{"formula": "bare RuO2(110) surface", "case": "ordered monolayer of the carboxylic acid C7H6O2 (R-COOH → RCOO* + H*, R = phenyl, H* on a surface anion), molecules packed at 3.4 per nm², 2 to a cell", "xc": "optB88-vdW on rev-vdW-DF2 geometries", "remark": "not checked against measurements; r2SCAN+rVV10's magnetism here may be an artefact; without spin, though the layer may be magnetic", "grafting energy per molecule from the vapour onto the ungrafted surface (favourable when negative) [eV]": -2.79}
{"formula": "non-crystalline In–Ga–Zn oxide with [In]:[Ga]:[Zn] = 1:4:1", "case": "O atom (bonded to 1 In, 1 Ga and 2 Zn; 2.88 Å from the defect) at an O vacancy holding one H (charge +1; as H on metal; the missing O was bonded to 1 In, 1 Ga and 1 Zn; nearest metals Ga at 2.1 Å, Zn at 2.1 Å, In at 2.7 Å, Ga at 2.7 Å and Zn at 3.1 Å)", "xc": "DFT-r2SCAN", "remark": "not checked against measurements; a learned potential made the glass; without the cell's charged background, about 0.2 eV higher per unit of positive charge; with the core hole its sign may differ", "O 1s binding energy shift in the initial-state approximation, relative to the O mean in the pristine film [eV]": 0.01, "initial-state ΔBE(O 1s) vs. the same atom without the defect [eV]": 0.02}
{"formula": "a-Ga-Zn-O (cation ratio Ga:Zn = 1:5)", "case": "Zn atom (bonded to 4 O; 3.96 Å from the defect) at an O vacancy holding one H (charge -1; as H on metal; the missing O was bonded to 2 Ga and 1 Zn; nearest metals Ga at 1.4 Å, Ga at 1.6 Å, Zn at 1.7 Å, Zn at 3.2 Å and Zn at 3.3 Å)", "xc": "LAK on r²SCAN geometries", "remark": "such values missed their lab check; a learned potential made the glass; it may ionize in a larger cell; metals trap two of the electrons, and in HSE06 such forms are almost never as stable as charge +1; the sign means little, as η is near 1", "⁶⁷Zn C_Q [MHz]": -22.6}
{"formula": "W", "sg": "Im-3m", "case": "ordered alloy with Ta on 1 of 16 W sites, neutral W15Ta cell of symmetry Pm-3m, in tension along [100], other stresses relaxed", "xc": "DFT-r2SCAN", "σ_true at 1% tensile strain [GPa]": 4.46, "σ_true at 2.5% tensile strain [GPa]": 10.5, "σ_true at 5% tensile strain [GPa]": 18.6, "σ_true at 7.5% tensile strain [GPa]": 24.9, "σ_true at 10% tensile strain [GPa]": 29.2, "σ_true at 12.5% tensile strain [GPa]": 31.3}
{"formula": "CsCl-prototype IrAl as a perfect lattice", "case": "pulled normal to (112) at 0 K with the lateral lattice held and no shear, in its smallest cell, which allows no slip", "xc": "RPBE", "remark": "not checked against measurements", "σ_ideal (peak normal tensile stress) [GPa]": 29.7}
{"formula": "HCO on Me-amd-precovered Ru(10-15) (2.4 Me-amd/nm²)", "case": "1.69 nm² cell, Me-amd: N,N'-dimethylacetamidinate", "xc": "RPBE//rev-vdW-DF2", "remark": "the same calculation in rev-vdW-DF2 missed its lab check on clean surfaces; an adsorbed state may be short-lived; the clean surface's cell may differ in width", "adsorption energy relative to that on the clean surface (positive = destabilized) [eV]": 0.70}
{"formula": "Ga2O3 (amorphous)", "case": "reaction Ga-O + NH3 → Ga-NH2 + H-O of one molecule with one Ga-O bond, single typical site: bond length 2.01 Å, Ga under attack with 6 O neighbors, departing O with 3 Ga neighbors and angles to the bond of 112° and 136°", "xc": "r²SCAN+rVV10", "remark": "a learned potential made the glass", "calculated Eg(Γ) before the molecule arrives [eV]": 2.60, "calculated Γ-point band gap of the supercell in the pre-reaction complex [eV]": 2.55, "calculated product-state energy gap of the cell at the Gamma point [eV]": 2.35}
{"formula": "clean rutile TiO2(110) surface", "case": "reacted Hf(NMe2)4 (split into C6H18HfN3 (on O and Ti) and C2H6N (on Ti)), areal coverage of 0.87 per square nanometer", "xc": "r²SCAN on r²SCAN+rVV10 geometries", "remark": "other products may be lower", "adsorbate-induced vacuum level shift relative to the adsorbate-free surface [eV]": -1.69}
{"formula": "H at the coherent Cu(111)/bilayer h-BN interface", "case": "interfacial solute density of one atom per 0.66 nm², 1:1 surface cells in coincidence at 0°, BN side strained by 0.7% and 0.7%", "xc": "rev-vdW-DF2", "remark": "the same calculation in r2SCAN missed its lab check; an idealized interface, with no sites tried inside the BN", "change in Griffith work of interfacial separation per solute atom (Rice-Wang, negative if embrittling), solute on the copper fracture surface [eV]": -0.09}
{"formula": "hexagonal Ti (titanium)", "sg": "#194", "case": "freestanding (0001) thin film (t = 3.94 nm), thickness of 17 atomic planes", "xc": "PBEsol on rescaled r²SCAN geometries", "remark": "not checked against measurements", "per-atom excess energy E_exc vs. bulk (0 K) [eV/atom]": 0.116, "excess energy per unit nominal surface area at 0 K [J m⁻²]": 2.17}
{"formula": "H2PO4⁻-induced splitting of the Si–N bond of the water-solvated silicon nitride cluster Si(NHSiH3)2(NH2)-NHSiH3", "case": "extra explicit waters: 3, etchant: 1 M, mechanism: associative", "xc": "r²SCAN-D4/SMD//B3LYP-D4", "remark": "this method missed its lab check; the change with temperature is unreliable; ωB97M-V's Si-N barriers are far below those from measured etch rates", "log10(k_Eyring/s⁻¹) per bond at 80 °C with 1 mol/L etchant": 6.3, "log10(k_Eyring/s⁻¹) per bond at 160 °C with 1 mol/L etchant": 5.5}
{"formula": "initially clean Au(111) after adsorption of 4.6 O atoms per nm²", "case": "removal of one surface atom as AuO(g), 0.87 nm² supercell", "xc": "r²SCAN+rVV10", "remark": "not checked against measurements; a rebuilt layer, which a real surface needn't reach; an upper bound", "removal energy at the easiest site found, with any ligands taken from the surface [eV]": 4.32}
{"formula": "wurtzite GaN", "sg": "P63mc", "case": "F on N's site next to Fe on Ga's site, charge +2, spin 5/2, about Cs symmetry, nucleus: N with 1 Fe at 1.92 Å and 3 Ga at 1.95 to 1.97 Å, 1.92 Å from the atom with the most spin", "xc": "DFT-HSE06", "p-projected spin magnetization within the atom's PAW sphere [electrons]": 0.119}
{"formula": "monolayer PtSSe on monolayer HfS2, Se-Pt-S from the bottom, in the stacking halfway between AbC AbC and AbC BcA", "case": "stacking written from the bottom layer up, anion sites capitalized, lattice mismatch fully accommodated by strain", "xc": "DFT (LDA)", "remark": "not checked against measurements", "stacking energy relative to AbC AbC [meV per unit cell]": 30.68, "interlayer spacing d (between the facing atomic planes) [Å]": 3.003, "potential step ΔV (upper minus lower vacuum) [mV]": -597.4}
{"formula": "cubic AlAs (aluminium arsenide)", "sg": "#216", "case": "substitutional B on the Al site at the As-core 90° Shockley partial, Burgers vector 1/6⟨112⟩, line along ⟨110⟩, glide plane (111), core structure: glide set, with the double-period reconstruction, one defect per 16.1 Å of line", "xc": "HSE06 on r²SCAN geometries", "remark": "the same calculation in r2SCAN missed its lab check in Si", "defect–dislocation binding energy at EF = EV + 0.77 eV, positive for attraction [eV]": 0.47, "defect–dislocation binding energy at EF = EV + 1.45 eV, positive for attraction [eV]": 0.93}
{"formula": "Co solute at the CSL-matched Mo(110)‖Ti(0001) interface", "case": "solute coverage 1 atom per 1.05 nm², 15:14 coincidence cell, 0.4° rotation, Ti strained 1.4% and -0.6%", "xc": "DFT-r2SCAN", "remark": "not checked against measurements; an idealized interface, with no sites tried inside the Ti; the partner has distorted", "lowest segregation energy, referenced to a substitutional site in bulk Mo (negative values favour segregation) [eV]": -1.75}
{"formula": "SiHMe3 adsorbed on Si(111), with one Cl on each top Si atom", "case": "coverage 0.87 per nm², intact", "xc": "RPBE-D3//r²SCAN+rVV10", "remark": "not checked against measurements", "adsorption energy E_ads (negative = exothermic) [eV]": -0.30}
{"formula": "fluorinated m-ZrO2(-111), F areal density 18.0 × 10¹⁴ cm⁻²", "case": "reaction Zr* + 4 F* + 2 SiCl4(g) → Zr vacancy + ZrF2Cl2(g) + 2 SiFCl3(g) at a top Zr atom (originally bonded to 6 F; already out on the surface, 6.4 Å from its lattice site), with surface reconstruction, 1.33 nm² surface cell", "xc": "rev-vdW-DF2//r²SCAN+rVV10", "remark": "r2SCAN+rVV10 missed its lab check on which materials etch; the surface has many rebuilt forms, and lower ones may exist; the surface is metastable, as it has a lower form", "energy of the overall reaction per atom removed [eV]": 1.51}
{"formula": "rhombohedral Sb2Te3", "sg": "R-3m", "case": "interstitial K", "xc": "DD-RSH-CAM + a hydrogenic model with r²SCAN's band mass", "remark": "an unsure finite-size correction; a lower state may be missing; spin-orbit coupling matters here, and is left out; this method missed its lab check", "ε(+1/0) − Ev [eV]": 0.28, "Ec − ε(+1/0) [eV]": 0.00}
{"formula": "saddle point for the gas-phase ScCl3 + SiF4 → ScCl2F + SiClF3 ligand-exchange reaction", "case": "singlet pathway", "xc": "ωB97X-D3(BJ)", "length of the forming Si–Cl bond [Å]": 2.34, "Mayer's bond order for the nascent silicon-chlorine bond": 0.66}
{"formula": "hydroxylated monoclinic HfO2(-111), with 2.3 terminal OH and 2.3 bridging OH per nm²", "case": "N atom (in C9H17N2Zr; bonded to 2 C and Zr, and to Hf of the surface; one of 2 alike) of the adsorbed product of the step O-H* + ZrCp(NMe2)3 → O-Zr(C5H5)(NMe2)2* + HNMe2, coverage 0.76 per nm²", "xc": "r²SCAN+rVV10", "remark": "the product may have lower forms", "nitrogen–carbon bond length [Å]": 1.47, "nitrogen–zirconium bond length [Å]": 2.24, "N–Hf bond length to the surface [Å]": 2.36, "perpendicular height above the outermost heavy atom of the adsorbate-free substrate [Å]": 0.6}
{"formula": "hafnon (hafnium(IV) silicate)", "case": "gadolinium substitutional on hafnium", "xc": "DD-RSH-CAM", "nearest-neighbour Gd–O distance, charge state +1 [Å]": 2.16, "Gd off-site displacement, q = +1 [Å]": 0.21, "nearest-neighbour Gd–O distance, charge state 0 [Å]": 2.18, "Gd off-site displacement, q = 0 [Å]": 0.11, "nearest-neighbour Gd–O distance, charge state -1 [Å]": 2.25, "Gd off-site displacement, q = -1 [Å]": 0.00}
{"formula": "AlN(0001), with three F for every four top Al atoms", "case": "surface F atom (bonded to Al, and to Si of the adsorbate; 0.1 Å above the adsorbate-free surface's top heavy atom) beside reacted SiMe3Cl (split into C3H9Si (on F) and Cl (on Al)), coverage 1.00 per nm²", "xc": "HSE06 ΔSCF on r²SCAN+rVV10 geometries", "remark": "its lab check passed, but had no case like this; the slab has an unscreened polarization field; the slab's own field lowers the top's lines by roughly 0.55 eV against the substrate's; other products may be lower", "F 1s binding energy (referenced to the vacuum level of the adsorbate-free surface, calibrated to one measured line) [eV]": 693.13}
{"formula": "the reaction Al(N(CH3)2)3* → Al(N(CH3)2)2* + N(CH3)2* on Al/Ni-terminated NiAl(110) precovered with 1.2 iPr-amd per nm²", "case": "1.64 nm² cell, iPr-amd: N,N'-diisopropylacetamidinate", "xc": "harmonic transition-state theory on rev-vdW-DF2", "remark": "this method missed its lab check on clean surfaces' barriers; any barrier to entering the layer is left out; may be too fast, as any rise to the separated fragments isn't counted", "decadic logarithm of the reactive sticking coefficient at 300 °C in the absence of blocking by the layer": -0.5}